Crystal & System & Method & Result \\
\hline
Ti_Ni defect 3.3 Å beneath the Ni/Si-terminated (010) surface of NiSi & axes b < a < c & rev-vdW-DF2 & h_Ti above the clean-surface top atomic plane -3.19 Å; off-site displacement of Ti 0.28 Å; shortest d(Ti–Si) 2.44 Å; shortest d(Ti–Ni) 2.59 Å; q_Bader(Ti) 1.10 e; largest atomic displacement in the host lattice 0.36 Å \\
CsCl-type RuSi(110) slab with one Ti-for-Ru substitution 4.2 Å below its Ru/Si-terminated surface & - & rev-vdW-DF2 & h_Ti above the clean-surface top atomic plane -4.10 Å; off-site displacement of Ti 0.14 Å; shortest d(Ti–Si) 2.61 Å; shortest d(Ti–Ru) 2.72 Å; q_Bader(Ti) 1.17 e; largest atomic displacement in the host lattice 0.15 Å \\